At the PET-OMat-S (machine-learned potential) level, V2FeRu [P4/mmm] (1 + 1 superlattice) shows a shear modulus (VRH average) of 75.55 GPa, a Young's modulus E in the Hill approximation of 203.5 GPa, a Poisson's ratio (Voigt–Reuss–Hill average) of 0.347, an aggregate compressional wave velocity V_P of 6.219 km/s, a polycrystalline transverse sound velocity of 3.013 km/s and a Debye temperature Θ_D from the average sound velocity of 429.7 K.
According to DFT (PBEsol), LaAuO2 [P63/mmc] has an E_f of -2.23 eV/atom.
At the optPBE-vdW level, W4Co [No. 87] shows a magnetization M of 0.32 μ_B/atom.
At the SevenNet-0 (machine-learned potential) level, ordered Mo0.5W0.5Cr5 [No. 47] (superlattice with a 1 + 1 repeat) shows an E_f of -0.04 eV/atom.
According to DFT (PBEsol), Sc2GeS [No. 166] has a length of lattice vector a of 3.709 angstrom, a length of lattice vector c of 18.78 angstrom, a density of 4.334 g/cc, a mean distance to the closest neighbouring atom of 2.641 angstrom and a mean separation ⟨d⟩ between germanium and its 6 closest neighbors of 2.675 angstrom.
At the HISS level, Sc2HfIn [No. 123] shows a D(E) averaged from about 0.4 eV below to about 0.4 eV above E_F of 0.729 states/eV per atom.
At the DFT (PBEsol) level, SmScP2 [No. 166] shows an E_f of -1.40 eV/atom.
At the DFT (r2SCAN) level, ZrRhPdAg [No. 47] shows a cell volume per atom of 16.3 Å3/atom.
According to HSEsol, Ba2Ag4Zn2SiGe [No. 25] (superlattice with a 1 + 1 repeat) has a calculated band gap of 0.00 eV.
At the DFT (r2SCAN) level, ZnSnTe2 [No. 166] (superlattice with a 1 + 1 repeat) shows a density of 6.622 g/cc, a mean distance to the closest neighbouring atom of 2.970 angstrom, a length of lattice vector a of 4.262 angstrom, a length of lattice vector c of 21.01 angstrom, a mean separation ⟨d⟩ between tin and its 6 closest neighbors of 3.132 angstrom and a mean separation ⟨d⟩ between zinc and its 6 closest neighbors of 2.915 angstrom.
According to DFT (r2SCAN), TiV2MoN2 [No. 44] has a length of lattice vector a of 4.082 angstrom, a b-axis length of 4.212 angstrom, a length of lattice vector c of 7.828 angstrom, a density of 6.755 g/cc, a mean distance to the closest neighbouring atom of 2.023 angstrom and a mean separation ⟨d⟩ between titanium and its 3 closest neighbors of 2.037 angstrom.
According to PET-OMat-S (machine-learned potential), MnCo3Al2Ga2 [No. 123] (superlattice with a 4 + 4 repeat) has an E_f of -0.38 eV/atom.